[PBEsol] Fe4Pd3Pt in I4/mmm, spins alternating (100) planes: net magnetic moment = 0.00 μB/atom
[rev-vdW-DF2] Sn2PdCuS6 in Cm: density of states within about 0.2 eV of the Fermi level = 0.260 states/eV per atom, spin polarisation near the Fermi level = -32.91 %, largest spin moment on one atom = 0.213 μB
[HSE06] Cs2MnBr4 (cesium tetrabromomanganate) in I4/mmm (remark: not the ground state): hole mass (harmonic mean over directions) = 0.552 m_e, shear modulus (Hill average) = 6.95 GPa, Young's modulus (Hill average) = 18.10 GPa, elastic constant C11 = 28.77 GPa, elastic constant C12 = 7.73 GPa, elastic constant C13 = 9.15 GPa
[r2SCAN+rVV10] HfSn4S4Se6 in P3m1, +2% biaxial strain in the (0001) plane: volume = 25.4 Å³/atom